Calculated properties

ZnGa2SnN4 [I-42m]
functional: PET-OMat-S (machine-learned potential)
frequency of the lowest Γ-point optical mode (negative values denote imaginary frequencies): 157.5 cm-1

TiSiO4 [I-4]
functional: DFT (PBEsol)
frequency of the lowest Γ-point optical mode (negative values denote imaginary frequencies): 20.05 cm-1
average high-frequency dielectric constant: 2.598
static refractive index n(0) averaged over directions: 1.612
optical birefringence (extraordinary minus ordinary): 0.000

In4Bi [P-3m1], +1.6% uniaxial strain along [1-100]
functional: MACE-MPA-0 (machine-learned potential)
frequency of the lowest Γ-point optical mode (negative values denote imaginary frequencies): 10.13 cm-1

MgAl2S4 [P-42m]
functional: PBEsol+D3(BJ)
frequency of the lowest Γ-point optical mode (negative values denote imaginary frequencies): 120.8 cm-1

La6P2Se3S [C2]
functional: r2SCAN meta-GGA
frequency of the lowest Γ-point optical mode (negative values denote imaginary frequencies): 81.99 cm-1

15R-ZnS [R3m], -4.5% uniaxial strain along [1-100], other dimensions held
functional: r2SCAN meta-GGA
frequency of the lowest Γ-point optical mode (negative values denote imaginary frequencies): 46.45 cm-1
average high-frequency dielectric constant: 5.433
static refractive index n(0) averaged over directions: 2.331
measured: unstrained ZnS (phase not stated): electronic permittivity 5.1 (square of refractive index), refractive index 2.356 (298 K)

AgVGe [P4/nmm]
functional: DFT (PBEsol)
frequency of the lowest Γ-point optical mode (negative values denote imaginary frequencies): 74.21 cm-1

Sr2Cu2Al [Immm]
functional: MACE-MPA-0 (machine-learned potential)
frequency of the lowest Γ-point optical mode (negative values denote imaginary frequencies): 79.71 cm-1

In2GaAlP3As [Cm], lattice parameters set to In2GaAlP3Sb values
functional: MACE-MPA-0 (machine-learned potential)
frequency of the lowest Γ-point optical mode (negative values denote imaginary frequencies): 71.14 cm-1

Co2WSi3 [P-4m2]
functional: r2SCAN meta-GGA
frequency of the lowest Γ-point optical mode (negative values denote imaginary frequencies): 195.9 cm-1

L12 FePt3 [Pm-3m]
functional: DFT (PBEsol)
remark: not the ground state
frequency of the lowest Γ-point optical mode (negative values denote imaginary frequencies): 109.5 cm-1

Ba2AuBi [Fm-3m]
functional: HISS+SOC
frequency of the lowest Γ-point optical mode (negative values denote imaginary frequencies): 35.96 cm-1

Co2GaGe [Fm-3m], +4.5% biaxial strain in the (001) plane, other dimensions held
functional: DFT (PBEsol)
frequency of the lowest Γ-point optical mode (negative values denote imaginary frequencies): 126.7 cm-1

TiCoCuIn [F-43m]
functional: r2SCAN meta-GGA
frequency of the lowest Γ-point optical mode (negative values denote imaginary frequencies): 122.9 cm-1

InGaTe3 [Cmc21], +1.5% uniaxial strain along [100]
functional: HSE06+D3(BJ)
frequency of the lowest Γ-point optical mode (negative values denote imaginary frequencies): 28.67 cm-1

Ga3AlSb4 [Pmm2]
functional: r2SCAN meta-GGA
frequency of the lowest Γ-point optical mode (negative values denote imaginary frequencies): 56.19 cm-1
isotropic average of the lattice thermal conductivity tensor at 300 K: 37.70 W/mK
average κL at 300 K (isotopically pure): 38.48 W/mK

Zn2ScAl3O8 [R-3m]
functional: r2SCAN meta-GGA
frequency of the lowest Γ-point optical mode (negative values denote imaginary frequencies): 171.7 cm-1

FePdCu2 [P4mm], +2% strain along the [100] axis, no transverse cell relaxation
functional: r2SCAN meta-GGA
frequency of the lowest Γ-point optical mode (negative values denote imaginary frequencies): 111.3 cm-1

LiLaScCd [F-43m]
functional: PET-OMat-S (machine-learned potential)
frequency of the lowest Γ-point optical mode (negative values denote imaginary frequencies): 97.18 cm-1

BaLaAgS2Se [Cmcm]
functional: DFT (PBEsol)
frequency of the lowest Γ-point optical mode (negative values denote imaginary frequencies): 35.23 cm-1
average high-frequency dielectric constant: 6.661
static refractive index n(0) averaged over directions: 2.581

PtAu2Zn3 [P4/mmm]
functional: HSE06 hybrid DFT
frequency of the lowest Γ-point optical mode (negative values denote imaginary frequencies): 45.20 cm-1

Ba2CuNiO4 [C2/m]
functional: r2SCAN meta-GGA
frequency of the lowest Γ-point optical mode (negative values denote imaginary frequencies): 51.15 cm-1

HgZnSSe [R3m], -0.5% biaxial strain in the (0001) plane
functional: r2SCAN meta-GGA
frequency of the lowest Γ-point optical mode (negative values denote imaginary frequencies): 18.44 cm-1

SnVS4 [P2/m]
functional: rVV10
frequency of the lowest Γ-point optical mode (negative values denote imaginary frequencies): -122.8 cm-1

CsNbO3 [R3m]
functional: r2SCAN meta-GGA
frequency of the lowest Γ-point optical mode (negative values denote imaginary frequencies): 153.0 cm-1
average high-frequency dielectric constant: 4.335
static refractive index n(0) averaged over directions: 2.082
optical birefringence (extraordinary minus ordinary): -0.192

CuCoP [F-43m]
functional: DFT (PBEsol)
frequency of the lowest Γ-point optical mode (negative values denote imaginary frequencies): 225.9 cm-1

ZrS [I41md]
functional: HSE06 hybrid DFT
frequency of the lowest Γ-point optical mode (negative values denote imaginary frequencies): 168.0 cm-1

scheelite-type YVO4, (100) plane strained biaxially by -2%
functional: DFT (PBEsol)
frequency of the lowest Γ-point optical mode (negative values denote imaginary frequencies): 149.3 cm-1
average high-frequency dielectric constant: 5.154
static refractive index n(0) averaged over directions: 2.270
measured: unstrained YVO4 (zircon type, I41/amd): refractive index 1.98 (at 589 nm, synthetic)

MgY2Rh [P4/mmm]
functional: HSE06 hybrid DFT
frequency of the lowest Γ-point optical mode (negative values denote imaginary frequencies): 83.91 cm-1

In2SbSe [P4/mmm], lattice parameters set to In2SbTe values
functional: HSE06 hybrid DFT
frequency of the lowest Γ-point optical mode (negative values denote imaginary frequencies): -56.52 cm-1

Cs2RbI3 [P-3m1]
functional: MACE-MPA-0 (machine-learned potential)
frequency of the lowest Γ-point optical mode (negative values denote imaginary frequencies): 30.60 cm-1

Ba2SrMg2Bi4 [C2/m]
functional: r2SCAN meta-GGA
frequency of the lowest Γ-point optical mode (negative values denote imaginary frequencies): 46.31 cm-1